Computed values

We ran r²SCAN on an O atom (bonded to 1 In, 1 Ga and 1 Zn; 2.86 Å from the defect) at an O vacancy holding one H (charge -1; as H on metal; the missing O was bonded to 2 In and 1 Zn; nearest metals In at 1.6 Å, In at 1.8 Å, Zn at 2.2 Å, Zn at 2.6 Å and In at 3.4 Å) in amorphous InGaZnO4 of low density (5.24 g/cm³) (remark: such values missed their lab check; a learned potential made the glass; metals trap two of the electrons, and in HSE06 such forms are almost never as stable as charge +1) and found that its ¹⁷O C_Q is 4.88 MHz and its asymmetry parameter η of the electric field gradient tensor is 0.22.